DFT results

Q: What does r2SCAN+D3(BJ)-ATM give for the (100) surface of Ti8In (space group I4/mmm) (17.7 Å film)?
A: The electron work function is 3.23 eV.

Task: estimate the HSE12 result for Al3GaSe2S2Te2 (space group P1).
Answer: calculated band-gap energy 3.04 eV

Task: estimate the MS0 result for a neutral As-on-C antisite (next to 6 Zr) in ZrNbCAs (space group P-3m1) (32-atom cell, from the pure elements) (remark: doubtful: it includes the strain energy of another functional's geometry).
Answer: defect formation energy 1.44 eV

Q: What does r²SCAN give for ordered Hf1.5Zr1.5ZnO (space group Cm)?
A: The mean nearest-neighbour (NN) distance of zirconium for a coordination number of 2 is 2.285 Å and the mean nearest-neighbour (NN) distance of hafnium for a coordination number of 2 is 2.261 Å.

Task: estimate the HSE result for the (10-10) surface of Sc3NiAu2 (space group P-3m1) (12.1 Å film).
Answer: calculated band-gap energy 0.00 eV

Q: What does BLYP give for the (0001) surface of RhAl3 (space group P6_3/mmc) (7.7 Å film)?
A: The electron work function is 3.40 eV.

Q: What does MACE-MPA-0 (machine-learned potential) give for ordered CaNi2Al0.5Ga1.5 (space group C222)?
A: The formation energy per atom is -0.40 eV per atom.

Q: What does r²SCAN give for Cu substituting for Pt in VPt2Pd6 (space group Fmmm) (1 in 6)?
A: The substitution energy E_sub is -0.01 eV.

Task: estimate the r²SCAN result for the (10-10) surface of RuB (space group P63/mmc) (9.8 Å film).
Answer: surface formation energy 2.19 J/m²

Task: estimate the rVV10 result for a sheet of Sb6S2Se2Te5 (space group C2/m) (1 layer).
Answer: valence band maximum below the vacuum level 5.28 eV

Q: What does HSE give for a thin (010)-oriented layer of CaO3 (about 9 Å thick, with Se for the outermost O)?
A: The EA is 3.61 eV.

Task: estimate the mBEEF result for the (010) surface of ZrTaC2 (space group Pmmn) (6.8 Å film).
Answer: surface formation energy 1.33 J/m²

Q: What does GGA-PBEsol give for Ge6S3SeTe2 (space group P1)?
A: The a-axis lattice constant is 3.942 Å, the length of lattice vector b is 7.271 Å and the unit cell dimension c is 10.26 Å.

Q: What does r²SCAN give for the (11-20) surface of Cu2FeAlO4 (space group P-3m1) (5.6 Å film)?
A: The valence band maximum below the vacuum level is 4.86 eV.

Task: estimate the OFR2 result for the (001) surface of RhGa4 (space group P-42_1c) (13.0 Å film).
Answer: electron work function 4.46 eV

Q: What does r2SCAN+D3(BJ) give for the (11-20) surface of Sr2RhGa (space group R3m) (6.4 Å film)?
A: The surface formation energy is 0.83 J/m².

Q: What does HSE give for the (11-20) surface of MgMoN2 (space group P63/mmc) (4.3 Å film)?
A: The calculated Eg^dir is 0.515 eV.

Q: What does HSE give for the (11-20) surface of MgPb3S2Se2 (space group R3m) (6.2 Å film)?
A: The EA is 3.73 eV.

Task: estimate the GGA-PBEsol result for a Ni_Co center (8-fold site) in MnCo3Ga4 (space group P4/mmm) (1 in 12).
Answer: a-axis lattice constant 2.782 Å, unit cell dimension c 12.20 Å, mean distance between the dopant and its 8 nearest neighbours 2.477 Å and relative change in mean atomic volume 0.289 %

Task: estimate the r²SCAN result for a sheet of InSbO3 (space group R-3) (2 layers).
Answer: EA 2.18 eV

Q: What does PET-OMat-S (machine-learned potential) give for Rh4PtAl5 (space group P4/mmm)?
A: The single-crystal elastic constant C44 is 99.75 GPa, the Poisson's ratio (Voigt–Reuss–Hill average) is 0.354, the vL (polycrystal) is 5.473 km/s, the transverse elastic wave velocity in the polycrystal is 2.600 km/s and the Debye temperature from elastic constants is 363.3 K.

Q: What does GGA-PBEsol give for the (110) surface of Tl2ReCl2Br4 (space group C2/m) (17.2 Å film) (remark: not the ground state)?
A: The total magnetic moment per atom is 0.33 μB/atom.

Q: What does SevenNet-0+D3(BJ) (machine-learned potential) give for Sn3ZnO4 (space group Amm2) (remark: doubtful: it relaxed to a cell whose proportions differ from the given one's by over 8%)?
A: The formation energy per atom is -1.31 eV per atom.

Q: What does optB88-vdW give for a neutral V_Sb center in LaPtSb (space group P6_3mc) (24-atom cell, from the pure elements) (remark: doubtful: it includes the strain energy of another functional's geometry)?
A: The defect formation energy is 2.76 eV.

Q: What does GGA-PBEsol give for a Cu_Hg center in MgCdHgTe3 (space group Cm) (1 in 6)?
A: The substitution energy E_sub is 0.78 eV.

Task: estimate the HSE result for a P_N center (4-fold site) in Ba5NbN4F2 (space group Amm2) (1 in 16).
Answer: substitution energy E_sub -0.41 eV

Task: estimate the HISS result for the (010) surface of BaSrCrO4 (space group P2_1/m) (14.4 Å film) (remark: doubtful: it includes the strain energy of another functional's geometry).
Answer: surface formation energy 0.53 J/m²

Q: What does r²SCAN give for KRuO3 (space group P21/c)?
A: The formation energy per atom is -1.35 eV per atom.

Q: What does DFT-LDA give for ordered Hf0.5Zr0.5TiSnS6 (space group P1) (remark: doubtful: it includes the strain energy of another functional's geometry)?
A: The HfTiSnS6–ZrTiSnS6 mixing energy (Cm endmembers as reference) is 0.146 meV atom⁻¹.

Q: What does GGA-PBEsol give for the (10-11) surface of Ni3Cu2 (space group R-3m) (4.3 Å film)?
A: The total magnetic moment per atom is 0.40 μB/atom.

Q: What does r2SCAN+rVV10 give for the (001) surface of CaNi4Ge6 (space group I-42m) (8.7 Å film)?
A: The DOS within ~0.2 eV of EF is 0.405 states/eV per atom.

Task: estimate the r2SCAN+SOC result for the (100) surface of LaSnSe (space group I4/mmm) (8.4 Å film).
Answer: electron work function 4.42 eV